Computed values

Ge6NiY2 (Pm), Hf incorporated on the Y sublattice (10-fold site), 1 in 8; DFT (PBEsol); DOS near EF (about ±0.4 eV): 0.262 states/eV per atom